Zr3TiSe8 in Cmmm, no. 65, +1.5% [010] uniaxial strain by DFT-PBEsol -> theoretical band-gap energy 0.00 eV
Ir8Co in I4/mmm by DFT-HSE06 -> theoretical band-gap energy 0.00 eV
Sc2Rh6B in Fm-3m by DFT (LDA) -> mean density of states in a window of roughly ±0.2 eV centred on EF 0.644 states/eV per atom
Hg2Zn2S3Se in R3m by WC -> theoretical Eg^dir 0.273 eV